Computed values

## wurtzite AlN with Sc on 16.7% of the cation sites, (0001) film at -3% biaxial strain, one quasi-random Al40Sc8N48 cell, uniform polarization reversal through the layered hexagonal structure
r²SCAN+rVV10 results
remark: not checked against measurements
activation barrier for ferroelectric switching: 587.3 meV per formula unit
total energy change on polarization reversal with the dopant configuration frozen: 1.6 meV per formula unit

## Pca2₁ HfO2 with 6.25% Gd on cation sites, compensated by vacancies on 1.56% of O sites, zero stress, single Hf30Gd2O63 SQS, lowest-energy unconstrained switching path found, 32 f.u. reversed
r²SCAN+rVV10 results
remark: not checked against measurements
activation barrier for ferroelectric switching: 49.3 meV per formula unit

## Sc-doped polar orthorhombic (Pca2_1) ZrO2 with Sc on 6.25% of cation sites, compensating vacancies on 1.56% and uncompensated vacancies on 1.56% of the O sites, 0 GPa, one Zr30Sc2O62 quasirandom supercell, spatially uniform +P to −P switching, tetragonal pathway
r²SCAN+rVV10 results
remark: not checked against measurements
activation barrier for ferroelectric switching: 36.9 meV per formula unit
total energy change on polarization reversal with the dopant configuration frozen: 12.2 meV per formula unit
Psp (half the switching charge along c): 49.7 μC/cm2

## Pca2₁ Hf0.5Zr0.5O2 with 6.25% Sc on cation sites, compensated by vacancies on 1.56% of O sites, (001) film, -1% biaxial strain, Hf15Zr15Sc2O63 SQS cell, homogeneous polarization switching with polar and spacer layers interchanged
DFT-PBEsol results
remark: not checked against measurements
activation barrier for ferroelectric switching: 52.5 meV per formula unit
total energy change on polarization reversal with the dopant configuration frozen: 15.9 meV per formula unit
Psp (half the switching charge along c): 53.2 μC/cm2

## Zn and Zr co-doped wurtzite GaN (4.17% and 4.17% of cation sites, respectively), fully relaxed, one Ga44Zn2Zr2N48 SQS, uniform switching through the layered hexagonal (P6_3/mmc) structure
HSE06 on r²SCAN+rVV10 geometries results
remark: not checked against measurements
activation barrier for ferroelectric switching: 426.9 meV per formula unit

## ZrO2 in the polar orthorhombic Pca2_1 structure with Gd replacing 3.12% and Sc replacing 3.12% of the cations, charge-balanced by vacancies on 1.56% of the O sites, unstressed, one Zr30GdScO63 SQS, uniform polarization inversion, SA-type oxygen displacement across the cation planes, Pbcm structure on the path
DFT (LDA) results
remark: not checked against measurements
activation barrier for ferroelectric switching: 132.4 meV per formula unit
total energy change on polarization reversal with the dopant configuration frozen: 2.6 meV per formula unit
Psp (half the switching charge along c): 66.2 μC/cm2

## polar orthorhombic ZrO2 with Ce substituting for 6.25% of the cations, 0 GPa, one Zr30Ce2O64 quasirandom supercell, spatially uniform +P to −P switching, tetragonal pathway
DFT (LDA) results
remark: not checked against measurements
activation barrier for ferroelectric switching: 27.9 meV per formula unit
total energy change on polarization reversal with the dopant configuration frozen: 2.6 meV per formula unit
Psp (half the switching charge along c): 53.2 μC/cm2

## Pca2₁ HfO2 with 6.25% Sc on cation sites, compensated by vacancies on 1.56% of O sites, 0 GPa, one Hf30Sc2O63 quasirandom supercell, spatially uniform +P to −P switching, tetragonal pathway
DFT (r2SCAN) results
remark: not checked against measurements
activation barrier for ferroelectric switching: 67.4 meV per formula unit
total energy change on polarization reversal with the dopant configuration frozen: 5.9 meV per formula unit
Psp (half the switching charge along c): 48.7 μC/cm2